crystal  space group  method  result  measured
K₂TlTaS₄  I4̄2m, tetragonal  DFT (r2SCAN)  crystallographic density Dx 4.22 g/cm³; signed distance to the hull of all other phases (positive above) 18 meV atom⁻¹; cohesive energy of the solid 4.19 eV atom⁻¹  -
Cr3O8  P-3  r2SCAN+U  volume 13.9 Å^3/atom  -
A-type dieuropium trioxide  -  r2SCAN+rVV10  calculated lowest direct bandgap 0.20 eV  Eu2O3 (cubic, Ia-3): band gap = 4.3 eV
Tl₂Cd₃Te₄  C2/c, monoclinic  r2SCAN+rVV10  volume 33.9 Å^3/atom  -